First-principles data

B4 Fe1 Hf1 (010) [No. 65], 9.0 Å thick film; DFT (LDA); vacuum work function 4.92 eV
Cu1 In4 Pd5 (110) [No. 123], 6.8 Å thick film; SOGGA; computed bandgap 0.00 eV
Ca1 N6 Zr5 [No. 12]; DFT (LDA); density of states N(E) averaged over approximately E_F ± 0.4 eV 0.271 states/eV per atom
C1 Mg2 Y6 [No. 12]; DFT-PBEsol; min. internuclear distance 2.412 Å
Hf1 O2 [No. 60]; TPSS; effective mass of electrons 0.97 m_e
Co2 Lu4 Mg3 [No. 10]; DFT-HSE06; E_f -0.03 eV atom⁻¹
Hf2PdGe2 [P4/mbm], As substituting for Ge, 1 in 12; DFT-r2SCAN; ΔE_sub 0.06 eV
alpha-TeO₂, substitutional iridium on the tellurium site, 25% Ir doping; optB88-vdW; computed largest gap near E_F 0.294 eV; computed HOMO-LUMO energy gap ΔE_HL 0.000 eV [expt.: undoped TeO2 (α, P41212): optical gap = 3.75 eV]
Fe6Co5Pt [P-3m1], Ru substituting for Fe (next to 8 Co and 6 Fe), 1 in 18; DFT-r2SCAN; density of states N(E) averaged over approximately E_F ± 0.4 eV 0.621 states/eV per atom; spin polarisation near the Fermi level -55.88 %; net spin magnetisation per cell 83.46 μ_B; maximum atom-resolved spin moment 3.198 μ_B
Mo2 Ta1 W2 (101̄1) [No. 166], 11.2 Å thick film; r2SCAN+SOC; vacuum work function 3.78 eV
L12 TiCo₃, substitutional germanium on the cobalt site, 1 of 24 replaced; DFT-PBEsol (remark: doubtful); density of states N(E) averaged over approximately E_F ± 0.4 eV 1.250 states/eV per atom; spin polarisation near the Fermi level -17.19 %; net spin magnetisation per cell 5.967 μ_B; maximum atom-resolved spin moment 0.503 μ_B
Ga2 In1 Zr2 [No. 127], substitutional silicon on the gallium site, 25% Si doping; SOGGA11; density of states N(E) averaged over approximately E_F ± 0.4 eV 0.629 states/eV per atom